## Cu4TiSe4 (space group #121), conduction electrons
HSE06 with spin–orbit coupling results
Seebeck coefficient (1e+18 cm⁻³ doping, 600 K): -695 μV K⁻¹
Seebeck coefficient (1e+19 cm⁻³ doping, 600 K): -497 μV K⁻¹
Seebeck coefficient (1e+20 cm⁻³ doping, 600 K): -302 μV K⁻¹
Seebeck coefficient (1e+21 cm⁻³ doping, 600 K): -136 μV K⁻¹

## Ag2PtF6 (space group #148), hole carriers
r2SCAN with spin–orbit coupling results
remark: The holes are so heavy that they may hop rather than move in bands, which the calculation assumes
Seebeck coefficient (1e+18 cm⁻³ doping, 600 K): 906 μV K⁻¹
Seebeck coefficient (1e+19 cm⁻³ doping, 600 K): 707 μV K⁻¹
Seebeck coefficient (1e+20 cm⁻³ doping, 600 K): 509 μV K⁻¹
Seebeck coefficient (1e+21 cm⁻³ doping, 600 K): 311 μV K⁻¹

## CaAgSb (space group #62), conduction electrons
r2SCAN with spin–orbit coupling results
remark: The undoped crystal's own electrons and holes change the coefficient by 10 μV/K or more up to 10¹⁹ per cm³ at 300 K, up to 10¹⁹ at 600 K and up to 10²⁰ at 900 K, and the second set's often at heavier doping and lower temperature too. Those values, of which some even have their sign reversed, hang on the gap, and on giving electrons and holes the same relaxation time. r2SCAN usually makes a gap too narrow. HSE06 gives these bands a gap of 0.33 eV
Seebeck coefficient (1e+18 cm⁻³ doping, 600 K): 20 μV K⁻¹
Seebeck coefficient (1e+19 cm⁻³ doping, 600 K): -104 μV K⁻¹
Seebeck coefficient (1e+20 cm⁻³ doping, 600 K): -198 μV K⁻¹
Seebeck coefficient (1e+21 cm⁻³ doping, 600 K): -76 μV K⁻¹

## YMgInS4 (space group #74), hole carriers
HSE06 with spin–orbit coupling results
Seebeck coefficient (1e+18 cm⁻³ doping, 600 K): 688 μV K⁻¹
Seebeck coefficient (1e+19 cm⁻³ doping, 600 K): 490 μV K⁻¹
Seebeck coefficient (1e+20 cm⁻³ doping, 600 K): 297 μV K⁻¹
Seebeck coefficient (1e+21 cm⁻³ doping, 600 K): 130 μV K⁻¹

## Ca3Ga3SbSi2O14 (space group P321), holes
r2SCAN with spin–orbit coupling results
remark: The holes are so heavy that they may hop rather than move in bands, which the calculation assumes
Seebeck coefficient (1e+18 cm⁻³ doping, 600 K): 853 μV K⁻¹
Seebeck coefficient (1e+19 cm⁻³ doping, 600 K): 655 μV K⁻¹
Seebeck coefficient (1e+20 cm⁻³ doping, 600 K): 456 μV K⁻¹
Seebeck coefficient (1e+21 cm⁻³ doping, 600 K): 257 μV K⁻¹

## plumboselite (Pb3O2(SeO3)), conduction electrons
HSE06 with spin–orbit coupling results
Seebeck coefficient (1e+18 cm⁻³ doping, 600 K): -600 μV K⁻¹
Seebeck coefficient (1e+19 cm⁻³ doping, 600 K): -405 μV K⁻¹
Seebeck coefficient (1e+20 cm⁻³ doping, 600 K): -236 μV K⁻¹
Seebeck coefficient (1e+21 cm⁻³ doping, 600 K): -111 μV K⁻¹

## Tl3NbS4 (space group I-43m), electrons
HSE06 with spin–orbit coupling results
Seebeck coefficient (1e+18 cm⁻³ doping, 600 K): -593 μV K⁻¹
Seebeck coefficient (1e+19 cm⁻³ doping, 600 K): -396 μV K⁻¹
Seebeck coefficient (1e+20 cm⁻³ doping, 600 K): -212 μV K⁻¹
Seebeck coefficient (1e+21 cm⁻³ doping, 600 K): -106 μV K⁻¹

## Bi2WO6 (space group #29), hole carriers
r2SCAN with spin–orbit coupling results
Seebeck coefficient (1e+18 cm⁻³ doping, 600 K): 772 μV K⁻¹
Seebeck coefficient (1e+19 cm⁻³ doping, 600 K): 574 μV K⁻¹
Seebeck coefficient (1e+20 cm⁻³ doping, 600 K): 376 μV K⁻¹
Seebeck coefficient (1e+21 cm⁻³ doping, 600 K): 186 μV K⁻¹